Simulation summary

[MACE-MPA-0+D3(BJ) (machine-learned potential)] Li2SnS2O in P1: volume = 17.8 Å³ per atom
[MACE-MPA-0 (machine-learned potential)] tetragonal VPd2Ag in P4/mmm, No. 123: volume = 15.6 Å³ per atom
[DFT (r2SCAN)] Zn4SeSTe2 in I-4: volume = 24.4 Å³ per atom
[r2SCAN+D3(BJ)] monoclinic ordered Sn0.25Ge0.75P in C2/m, No. 12: volume = 22.8 Å³ per atom